Computed values

Task: estimate the transition-state theory on rev-vdW-DF2//r2SCAN+rVV10 result for the reaction SiMe2(C2H4CF3)(NMe2) → SiMe2(C2H4CF3)* + NMe2* (SiMe2(C2H4CF3)(NMe2) = (dimethylamino)dimethyl(3,3,3-trifluoropropyl)silane) on amorphous Al<sub>2</sub>O<sub>3</sub> with 7.2 OH/nm² (1.11 nm² surface unit cell, gas-phase pressure of 10 Pa) (remark: this method missed its lab check on sticking probabilities; crowded by its periodic images; one patch of a glass that a learned potential made; other bonds change too; the slab has a lower form; with estimated vibrations).
Answer: log10 of the rate constant of the reaction from the adsorbed state in s⁻¹ (250 °C) -3.3

Task: estimate the r2SCAN on HSE06 geometries result for a Ga–Fe defect pair (Ga<sub>Si</sub>–Fe<sub>i</sub>) in Si (charge +1, spin 2, about Cs symmetry, nucleus: Si with 4 Si at 2.36 to 2.42 Å and 1 Fe at 2.72 Å, 2.72 Å from the atom with the most spin) (remark: the isotropic part lacks core polarization).
Answer: isotropic ²⁹Si hyperfine coupling a -6.38 MHz and axial ²⁹Si hyperfine coupling b (A∥ = a + 2b) -1.39 MHz

Task: estimate the harmonic transition-state theory on RPBE//rev-vdW-DF2 result for N(CH<sub>3</sub>)<sub>3</sub>* → CH<sub>3</sub>N(CH<sub>2</sub>)CH<sub>3</sub>* + H* on the Al-terminated Al<sub>3</sub>Ti(110) surface.
Answer: log10 of the forward rate constant in s⁻¹ (200 °C) -3.8, log10 of the forward rate constant in s⁻¹ (300 °C) -0.9, log10 of the forward rate constant in s⁻¹ (400 °C) 1.2 and log10 of the reaction probability per collision from the gas (300 °C) -15.9

Q: What does PBEsol give for TiO<sub>2</sub> (rutile) ((001)-oriented film at 25% of the full misfit strain on RuO<sub>2</sub>, P42/mnm symmetry, axes of the ideal rutile cell, a ≤ b) (remark: not checked against measurements)?
A: The lattice constant a is 4.561 Å, the lattice constant b is 4.561 Å, the lattice constant c is 2.952 Å and the volume per formula unit is 30.71 Å³.

Task: estimate the ωB97M-V//ωB97X-D3(BJ) result for the gas-phase dissociation TeH(tBu)⁺ → TeH⁺ + tBu (remark: not checked against measurements).
Answer: dissociation energy at 0 K 3.04 eV

Task: estimate the r2SCAN with HSE06 band edges + a hydrogenic model with r2SCAN's band mass result for a Ta-for-Ti substitution (TaTi) in anatase TiO<sub>2</sub> (space group I4<sub>1</sub>/amd) (optimal growth conditions for doping, Ta at -1.01 eV and Ti at -2.02 eV on a chemical-potential scale where the pure elements are 0) (remark: not checked against measurements).
Answer: formation energy with Fermi level at valence band top (charge 0) -0.16 eV

Task: estimate the PBEsol result for a vacancy of Ir in fcc Ir (space group Fm-3m) (remark: this method missed its lab check).
Answer: isotropic principal value of the elastic dipole (positive if it expands the crystal) -12.6 eV

Q: What does r2SCAN+rVV10//rev-vdW-DF2 give for CHNH* → CH* + NH* over the Si-terminated (011) facet of IrSi (b < a < c) (remark: not checked against measurements)?
A: The reaction energy (each species adsorbed separately) is 1.46 eV.